Formula	Case	Theory	Remark	Specific resistance added to the clean boundary's [fΩ m²]	Specific resistance [fΩ m²]	Mean electron reflection probability [%]	Landauer conductance per area [×10¹⁵ S/m²]
F at the Σ9 symmetric tilt GB in fcc Ir with boundary plane (114) and tilt axis [1-10]	Ir-site substitution, solute areal density 3.19 nm⁻²	r2SCAN + Landauer transport	this method missed its lab check on pure metals' clean boundaries; a lower structure may exist; may not be converged	0.179	0.729	59.9	0.8220